Simulation summary

Compound	System	Functional	Remark	Result
a-SiO₂ slab with 4.1 surface OH per nm²	reaction Ru(tmm)(CO)3 → Ru(tmm)(CO)2* + CO (Ru(tmm)(CO)3 = tricarbonyl(trimethylenemethane)ruthenium) at a full inhibitor layer of tris(dimethylamino)(methyl)silane (bound by SiMe(NMe2)3 + H* → SiC5H15N2* + C2H7N; 1.4 per nm²), less one molecule per cell,, lateral cell area: 1.45 nm²	r²SCAN+rVV10	not checked against measurements; one patch of a glass that a learned potential made; the slab has a lower form	reaction energy to the adsorbed products, relative to the separated reactants 0.87 eV; net reaction energy with reactants and products at infinite separation 1.01 eV
clean Ru(0001)	reaction Ru(C6H6)(chd) → C12H13Ru* + H* (by C-H scission; Ru(C6H6)(chd) = (benzene)(1,3-cyclohexadiene)ruthenium) at a full inhibitor layer of aniline (bound by aniline → C6H6N* + ½ H2; 1.9 per nm²), less one molecule per cell,, 1.57 nm² supercell, gas pressure 10 Pa	transition-state theory on rev-vdW-DF2//r²SCAN+rVV10	not checked against measurements; an unconfirmed saddle; with estimated vibrations	activation energy of the reaction from the adsorbed state, from the local Arrhenius slope at 250 °C 0.44 eV; log10 of the rate constant from the adsorbed state in s⁻¹ at 250 °C 8.9; common logarithm of the rate coefficient for the reverse process (per second) at 250 °C 9.9; log10 of the reactive sticking coefficient at 250 °C 0.0